Calculated properties

[GGA-PBEsol] AgCd2GaS4 (100) surface (space group No. 121), 8.6 Å film: surface energy σ = 0.68 J/m^2
[r²SCAN] SrPtGa (space group No. 194), mercury substitutional on gallium (HgGa), 1 in 8: ΔE_sub = 0.57 eV
[r2SCAN+D3(BJ)] A-type Y2O3 (10-11) surface, 16.6 Å film: ionisation energy = 1.92 eV
[r²SCAN] InAl3PAs3 (space group No. 156), neutral missing arsenic atom (VAs) (site 4 of 6), 48-atom cell (remark: doubtful): total spin magnetic moment of the cell = 0.333 Bohr magnetons, highest spin magnetic moment among all atomic sites = 0.044 Bohr magnetons